Computed values

When the (211) surface of cubic NaWO3 [Pm-3m] is calculated with PBEsol, the surface energy is 1.51 J/m2.

We ran r2SCAN on the (0001) surface of YAlSi2 [P-3m1] and found that its surface energy is 0.79 J/m2.